the aqueous equilibrium [In(SO4)(H2O)5]⁺ + SO4²⁻ ⇌ [In(SO4)2(H2O)4]⁻ + H2O (ligand, in any protonation state: sulfate) was studied in ωB97M-V/C-PCM//B3LYP-D4 with no outer waters (remark: the same calculation in ωB97M-V/SMD missed its lab check), where its common logarithm of the equilibrium binding constant at 25 °C equals 22.6.

NH2OH binding to [Co(NH2OH)(H2O)5]²⁺ in water (giving [Co(NH2OH)2(H2O)4]²⁺ + H2O) (ligand, in any protonation state: hydroxylamine) was studied in r²SCAN-D4/SMD//B3LYP-D4 with 12 explicit outer waters (remark: the same calculation in ωB97M-V/SMD missed its lab check; the method's mean absolute error on like measurements is 1.9 log units), where its common logarithm of the equilibrium binding constant at 25 °C equals 3.2.

Within r²SCAN-D4/SMD//B3LYP-D4 with 12 explicit outer waters, the displacement of 3 H2O from [Cu(H2O)6]²⁺(aq) by SO3²⁻(aq) to form [Cu(SO3)(H2O)3](aq) (ligand, in any protonation state: sulfite) (remark: the same calculation in ωB97M-V/SMD missed its lab check; the method's mean absolute error on like measurements is 1.9 log units) is found to have a common logarithm of the equilibrium binding constant at 25 °C of 8.2.

Within r²SCAN-D4/SMD//B3LYP-D4 with no outer waters, C7H5O2⁻ binding to [Ga(H2O)6]³⁺ in water (giving [Ga(C7H5O2)(H2O)5]²⁺ + H2O) (ligand, in any protonation state: benzoate) (remark: the same calculation in ωB97M-V/SMD missed its lab check; the method's mean absolute error on like measurements is 8.8 log units) is found to have a common logarithm of the equilibrium binding constant at 25 °C of 14.6.

NH3 binding to [Hg(H2O)6]²⁺ in water (giving [Hg(NH3)(H2O)5]²⁺ + H2O) was studied in ωB97M-V/SMD//B3LYP-D4 with no outer waters (remark: this method missed its lab check; the method's mean absolute error on like measurements is 8.1 log units), where its common logarithm of the equilibrium binding constant at 25 °C equals 10.2 and its Δ_rG° at 25 °C equals -58.3 kJ/mol.

Within DLPNO-CCSD(T)/CBS//B3LYP-D4 plus ωB97M-V/SMD solvation with no outer waters, the complexation equilibrium [Pd(H2O)4]²⁺ + C3H3N2⁻ ⇌ [Pd(C3H4N2)(OH)(H2O)2]⁺ + H2O in water (ligand, in any protonation state: pyrazole) (remark: the same calculation in ωB97M-V/SMD missed its lab check; the method's mean absolute error on like measurements is 9.5 log units) is found to have a common logarithm of the equilibrium binding constant at 25 °C of 32.3.

Within PBE0-D3(BJ)/SMD//B3LYP-D4 with no outer waters, the ligand exchange reaction [MnF2(H2O)4]⁺ + F⁻ → [MnF3(H2O)3] + H2O in water (remark: the same calculation in ωB97M-V/SMD missed its lab check; the method's mean absolute error on like measurements is 8.8 log units) is found to have a common logarithm of the equilibrium binding constant at 25 °C of 18.1.

Within r²SCAN-D4/SMD//B3LYP-D4 with 12 explicit outer waters, the reaction [CrCl4(H2O)2]⁻ + Cl⁻ ⇌ [CrCl5(H2O)]²⁻ + H2O in aqueous solution (remark: the same calculation in ωB97M-V/SMD missed its lab check; the method's mean absolute error on like measurements is 1.9 log units) is found to have a common logarithm of the equilibrium binding constant at 25 °C of -8.2.

the ligand exchange reaction [TiF3(H2O)3]⁺ + F⁻ → [TiF4(H2O)2] + H2O in water was studied in r²SCAN-D4/SMD//B3LYP-D4 with 12 explicit outer waters (remark: the same calculation in ωB97M-V/SMD missed its lab check; the method's mean absolute error on like measurements is 1.9 log units), where its common logarithm of the equilibrium binding constant at 25 °C equals 6.1.

the aqueous equilibrium [In(H2O)6]³⁺ + C10H12N2O8⁴⁻ ⇌ [In(C10H12N2O8)(H2O)2]⁻ + 4 H2O (ligand, in any protonation state: ethylenediaminetetraacetate) was studied in PBE0-D3(BJ)/SMD//B3LYP-D4 with 12 explicit outer waters (remark: the same calculation in ωB97M-V/SMD missed its lab check; the method's mean absolute error on like measurements is 2.2 log units), where its common logarithm of the equilibrium binding constant at 25 °C equals 38.6.

C3H4N2 binding to [Zn(H2O)6]²⁺ in water (giving [Zn(C3H4N2)(H2O)5]²⁺ + H2O) (ligand, in any protonation state: pyrazole) was studied in ωB97M-V/SMD//B3LYP-D4 with no outer waters (remark: this method missed its lab check; the method's mean absolute error on like measurements is 8.1 log units), where its common logarithm of the equilibrium binding constant at 25 °C equals 1.8 and its Δ_rG° at 25 °C equals -10.0 kJ/mol.

Within PBE0-D3(BJ)/SMD//B3LYP-D4 with 12 explicit outer waters, the aqueous equilibrium [Co(HO2)2(H2O)3] + HO2⁻ ⇌ [Co(HO2)3(H2O)3]⁻ (ligand, in any protonation state: peroxide) (remark: the same calculation in ωB97M-V/SMD missed its lab check; the method's mean absolute error on like measurements is 2.2 log units) is found to have a common logarithm of the equilibrium binding constant at 25 °C of 3.4.